Simulation summary

At the r2SCAN+rVV10 level, a shorted capacitor of polar (Pca21) Hf0.5Zr0.5O2 (001) between O-ended IrO2(100) electrodes (8 cation planes thick, ordered alloy, rutile IrO2 strained to fit the film, abrupt single-domain model, polarization counted from cubic fluorite, with 1/2 N added for each outermost cation at its top interface, polarized toward the top interface, at the interface that the polarization points away from) (remark: not checked against measurements; the film reconstructed here) shows an areal density of contacts from the film's Hf to the electrode's O of 6.3 per nm², a shortest length of contacts from the film's Hf to the electrode's O of 2.18 Å, a mean length of contacts from the film's Hf to the electrode's O of 2.43 Å, an areal density of contacts from the film's Zr to the electrode's Ir of 7.6 per nm², a shortest length of contacts from the film's Zr to the electrode's Ir of 2.92 Å and a mean length of contacts from the film's Zr to the electrode's Ir of 3.39 Å.